| formula | case | method | remark | result |
|---|---|---|---|---|
| substrate-free ZrO₂ film 8 cation layers thick, cut parallel to the (011) plane of the monoclinic P21/c crystal | pristine surfaces, ε_biaxial = -1.5% | HSE06 on r2SCAN+rVV10 geometries | this method missed its lab check; the k-mesh can miss a band edge | ionisation energy (from the bulk band edge, mean of both faces) 7.97 eV |
| a free-standing (110) film of 8 cation layers cut from monoclinic (P21/c) Hf0.5Zr0.5O2 | Hf and Zr in alternate planes, at -3% biaxial strain, bare | r2SCAN+rVV10 | not checked against measurements; the k-mesh can miss a band edge | ionisation energy (face with the higher vacuum level) 5.85 eV; ionisation energy (face with the lower vacuum level) 5.79 eV; electron affinity (face with the higher vacuum level) 1.84 eV; electron affinity (face with the lower vacuum level) 1.78 eV; calculated band gap (counting any surface states) 4.01 eV |
| substrate-free HfO₂ film 5 cation layers thick, cut parallel to the (101) plane of the monoclinic P21/c crystal | adsorbate-free | HSE06 on r2SCAN+rVV10 geometries | this method missed its lab check; the k-mesh can miss a band edge | ionisation energy (from the bulk band edge, face with the higher vacuum level) 8.12 eV; ionisation energy (from the bulk band edge, face with the lower vacuum level) 7.37 eV |